the reaction ScBr3* + AlH2* → AlH2Br* + ScBr2* on Al/Sc-terminated Al3Sc(111); rev-vdW-DF2; Sc-Br bond length in the transition state (breaking bond): 5.50 Å; d(Br–Al) at the transition state for the incipient bond: 2.30 Å; absolute value of the transition-state imaginary frequency, frozen slab: 23 cm^-1; change in forward activation energy on including zero-point energy: -0.04 eV